DFT results

Q: What does r²SCAN+rVV10 give for a free-standing (101) film of 6 cation layers cut from tetragonal (P42/nmc) Hf0.5Zr0.5O2 (indexed on a 3.6 × 3.6 × 5.2 Å cell, Hf and Zr in alternate planes, bare, doped with 1 Sr for Hf and 1 O vacancy per 45 Å² cell, dopants in the second cation layer) (remark: not checked against measurements; the doped film is only metastable)?
A: The solution energy E_sol referenced to NaCl-type SrO and monoclinic HfO2 is -0.774 eV per Sr and the Δ(E_vac,near − E_vac,far) on doping (faces near to and far from the dopants) is -0.94 eV.